Formula & Space group & Case & Method & Result \\
\hline
A15 V₃Sb & - & (321) slab & DFT-PBEsol & E_surf 2.45 J/m2 \\
Ge3Nb8SiTe16 & P-1 & - & r2SCAN+rVV10 & average volume per atom 26.4 Å^3/atom \\
Be3TaN3 & P63/mmc & neutral N vacancy, N-rich & DFT (r2SCAN) & ΔEf 4.37 eV \\
orthorhombic HfPo₄Te & Cmcm, #63 & - & r2SCAN+D4 & density ρ 8.58 g cm⁻³; formation energy with respect to competing phases 49 meV atom⁻¹; electronic density of states at the Fermi level N(EF) 0.04 per eV per atom \\
cubic GaPtLi₂ & F4̄3m, #216 & - & DFT (r2SCAN) & magnetization M 0.00 Bohr magnetons per atom \\
rhombohedral Ti₆In₂N₇ & R3̄m, #166 & - & DFT (r2SCAN) & magnetization M 0.00 Bohr magnetons per atom \\
orthorhombic Al₅Ge & Cmmm, #65 & (111) slab & DFT (r2SCAN) & E_surf 0.86 J/m2 \\
Sr2MgSe2F2 & I4/mmm & - & DFT (r2SCAN) & elastic shear modulus 36 GPa; E-modulus 88 GPa \\
triclinic NbTa₁₀CoCa₈Tl₃RbO₃₉ & P1, #1 & - & DFT (r2SCAN) & magnetization M 0.00 Bohr magnetons per atom \\
monoclinic TaInF₆ & P2/c, #13 & - & hybrid DFT (HSE06) & calculated Eg^dir 4.67 eV \\
cubic Al₂Cd₃F₁₂ & Ia3̄d, #230 & - & r2SCAN+rVV10 & elastic shear modulus 35 GPa; E-modulus 90 GPa \\
TiGeO4 & Pmn21 & - & DD-r2SCANH with spin-orbit coupling & calculated band gap 3.79 eV \\
monoclinic CdLi₃NaGe₂TeSe₆ & Cc, #9 & - & r2SCAN+rVV10 & magnetization M 0.00 Bohr magnetons per atom \\
Li2CuI3 & Cmc21 & Te on I's site & the study of a defect (r2SCAN, against HSE06's band edges) & E_form (mid-gap Fermi level, growth conditions favoring the defect) 0.70 eV \\
cubic Al₂Cr₃C & P4₁32, #213 & - & hybrid DFT (HSE06) & average volume per atom 12.8 Å^3/atom \\
monoclinic Al₃₁ZnAs₃₁Po & Cm, #8 & (100) slab & DFT (r2SCAN) & E_surf 0.82 J/m2 \\